Ag2InGaTe4 [I-4], temperature: 900, bands: hse06, carriers: holes, doping: 19; AMSET without the carriers' screening of phonons (r²SCAN's bands fitted to HSE06's, with spin-orbit coupling); Fröhlich scattering fraction for holes in the impurity-free crystal at 900 K 86 %; Fröhlich scattering rate for holes in the pristine material at 900 K 88.1 per ps; p-type conductivity at p = 10¹⁹ cm⁻³ and 900 K (AMSET) 42 S/cm; AMSET thermopower at 900 K for 10¹⁹ cm⁻³ hole doping 415 μV K⁻¹
rhombohedral Bi$_{2}$SeS$_{2}$ [No. 160]; AMSET without the carriers' screening of phonons (r²SCAN's bands fitted to HSE06's, with spin-orbit coupling); Fröhlich scattering fraction for holes in the impurity-free crystal at 900 K 91 %; p-type power factor anisotropy at 900 K (AMSET, best-axis peak over worst-axis value at the same doping) 1.3; peak thermoelectric power factor (PF) for holes along the most favorable axis calculated with AMSET at 900 K 14.2 μW/(cm K²); p-type conductivity at p = 10¹⁹ cm⁻³ and 900 K (AMSET) 17 S/cm; hole mobility at p = 10¹⁹ cm⁻³ and 900 K (AMSET) 8 cm2/V·s
orthorhombic Cu$_{2}$SiTe$_{3}$ [No. 58], temperature: 900, bands: hse06, carriers: holes, doping: 19; AMSET without the carriers' screening of phonons (r²SCAN's bands fitted to HSE06's, with spin-orbit coupling); Fröhlich scattering fraction for holes in the impurity-free crystal at 900 K 79 %; Fröhlich scattering rate for holes in the pristine material at 900 K 45.0 per ps; AMSET thermopower at 900 K for 10¹⁹ cm⁻³ hole doping 405 μV K⁻¹
cubic PtSiS [No. 198], temperature: 900, bands: hse06, carriers: holes, doping: 19; AMSET without the carriers' screening of phonons (r²SCAN's bands fitted to HSE06's, with spin-orbit coupling); Fröhlich scattering fraction for holes in the impurity-free crystal at 900 K 89 %; Fröhlich scattering rate for holes in the pristine material at 900 K 49.9 per ps; AMSET thermopower at 900 K for 10¹⁹ cm⁻³ hole doping 497 μV K⁻¹
Sc3InS6 [R3]; AMSET without the carriers' screening of phonons (r²SCAN's bands fitted to HSE06's, with spin-orbit coupling); Fröhlich scattering fraction for holes in the impurity-free crystal at 900 K 98 %; p-type power factor anisotropy at 900 K (AMSET, best-axis peak over worst-axis value at the same doping) 1.4; peak thermoelectric power factor (PF) for holes along the most favorable axis calculated with AMSET at 900 K 7.9 μW/(cm K²); p-type conductivity at p = 10¹⁹ cm⁻³ and 900 K (AMSET) 4 S/cm; hole mobility at p = 10¹⁹ cm⁻³ and 900 K (AMSET) 2 cm2/V·s